Calculated properties

compound & space group & system & measured & functional & result \\
\hline
KNa$_3$InGa$_3$BiSb$_{15}$ & Pm & - & - & Boltzmann equation in r2SCAN+rVV10 & share of the lattice thermal conductivity that is tunnelling between modes at 300 K by the Boltzmann equation in r2SCAN 18.00 %; ratio of the best direction's lattice thermal conductivity to the worst's at 300 K by the Boltzmann equation in r2SCAN 3.61; lattice thermal conductivity in its worst direction at 300 K by the Boltzmann equation in r2SCAN 0.35 W/(m K); mean width of the phonons, as a share of their frequency, at 300 K by the Boltzmann equation in r2SCAN 3.90 %; mean lattice thermal conductivity at 300 K by the Boltzmann equation in r2SCAN 0.67 W/(m K) \\
Ba$_8$Fe$_7$GaSi$_4$O$_{28}$ & P1 & - & - & r2SCAN+U & energy of formation -2.67 eV/atom \\
AgHg3 & Pm-3m & - & - & r2SCAN & volume 21.9 Å³/atom \\
Ti$_9$Sn$_4$O$_{26}$ & I4$_1$/amd & - & - & B3LYP & net moment 0.00 μB/atom \\
ThPa$_2$Te$_2$ & I4/mmm & - & - & r2SCAN+rVV10 & volume 26.4 Å³/atom \\
Cs$_4$K$_3$GaAs$_2$ & C2/m & wavelength: 555, thickness: 200 & - & r2SCAN, for the best-conducting or the mean polarisation & energy of the lowest plasmon for the best-conducting or the mean polarisation 1.70 eV \\
Cs$_2$BaPbF$_6$ & P2$_1$/c & - & - & r2SCAN & shear modulus 12 GPa; Young's modulus 32 GPa \\
Pa$_2$PbC & P$\bar{3}$m1 & - & - & r2SCAN & calculated band gap 0.00 eV \\
W$_2$MnCoB$_2$ & Pmn2$_1$ & - & - & r2SCAN & bulk modulus 312 GPa \\
Cd$_2$NiMnO$_4$ & P2/c & temperature: 300 & - & r2SCAN+U & share of the heat-carrying phonons' scattering that is by four-phonon collisions at 300 K by the Boltzmann equation in r2SCAN+U 7.9 %; free path beyond which half of the heat is carried at 300 K by the Boltzmann equation in r2SCAN+U 42.3 nm \\
defect pyrochlore CsW$_2$O$_6$ & - & - & - & r2SCAN & ratio of the second-greatest to the greatest of the three principal plasma energies 1; share of sunlight that a flat surface absorbs 81 %; transmittance of daylight through a film 10 nm thick 95 %; plasmonic quality −ε1/ε2 at 633 nm 0.00; reflectance at 633 nm 8 %; contrast of the reflectance between polarisations at 633 nm 0 points \\
CaMg$_8$Ag$_4$ & I4/mmm & (310) surface plane & - & r2SCAN & surface energy 0.91 J/m2 \\
Si$_{17}$C$_{18}$ & Cm & - & - & r2SCAN & calculated band gap 2.16 eV \\
InAl$_2$Sb$_3$ & P$\bar{4}$m2 & - & - & r2SCAN+rVV10 & calculated band gap 1.18 eV \\
BaTiO$_3$ & Cmc2$_1$ & - & BaTiO3 (tetragonal, P4mm): smallest direct gap = 3.13 eV (single crystal, 298 K, from k^2 extrapolation, optical absorption edge) & r2SCAN & calculated least direct gap 2.53 eV \\
Cu$_2$In$_2$O$_5$ & Pna2$_1$ & - & - & r2SCAN+U with the gap of HSE06, with independent particles & film's extinction coefficient k at 365 nm 0.15; film's refractive index n at 365 nm 2.48 \\
Ti$_3$SnO$_8$ & P$\bar{4}$m2 & - & - & HSE06 & energy of formation -2.79 eV/atom \\
CdZn$_3$BiSb$_7$ & P2$_1$ & temperature: 600, bands: hse06, carriers: electrons, doping: 19 & - & r2SCAN's bands fitted to HSE06's (with spin-orbit coupling) & band gap of the bands used, in HSE06 with spin-orbit coupling 0.91 eV \\
Cs$_2$KTlF$_6$ & Fm$\bar{3}$m & - & - & r2SCAN+rVV10 & energy of formation -2.73 eV/atom \\
RbGaP2 & P21 & temperature: 900, bands: hse06, carriers: holes, doping: 19 & - & phonons at Γ and the response to a field (r2SCAN) & static permittivity, as AMSET was given it 8.9; polar phonon's effective energy 19 meV \\
YbBe$_2$P$_2$ & P$\bar{3}$m1 & temperature: 300, grain: 50 & - & Boltzmann equation in r2SCAN+rVV10 & mean width of the phonons, as a share of their frequency, at 300 K by the Boltzmann equation in r2SCAN 0.76 %; share of the lattice thermal conductivity that is tunnelling between modes at 300 K by the Boltzmann equation in r2SCAN 0.49 % \\
CoAl(BO$_3$)$_2$ & P2/c & temperature: 300, grain: 20 & - & r2SCAN & lattice thermal conductivity along c at 300 K by the Boltzmann equation in r2SCAN 43.85 W/(m K) \\
Hf$_2$Ni$_2$AlAs & I$\bar{4}$2d & - & - & r2SCAN & net moment 0.00 μB/atom \\
IrGeP & Pmn21 & - & - & G0W0@r2SCAN (with r2SCAN's spin-orbit coupling added) & calculated least direct gap by G0W0 with spin-orbit coupling 0.98 eV; calculated excess of the least direct gap over the band gap by G0W0 with spin-orbit coupling 0.60 eV \\